## Sr2RhCu6Zn in C2/m
DFT (r2SCAN) results
field gradient Vzz (Zn): -9.86 ×10²¹ V/m²
field gradient's asymmetry (Zn): 0.15
quadrupole coupling size (Zn): 29.1 MHz
highest NQR line (Zn): 8.69 MHz